Computed values

rev-vdW-DF2//r²SCAN+rVV10 run on N2O adsorbed on the hydroxylated α-Al2O3 (0001) surface (15.3 bridging OH nm⁻²), molecular adsorption, coverage 0.73 nm⁻² (remark: not checked against measurements) finished: adsorption energy (negative if bound) = -0.29 eV
PBE0-D3(BJ)//ωB97X-D3(BJ) run on e + Ni(CO)2(PF3) → PF3 + Ni(CO)2+ + 2e (dissociative ionization, gas phase) (remark: not checked against measurements; the double hybrid and the other functionals disagree) finished: thermochemical threshold energy at 0 K = 8.82 eV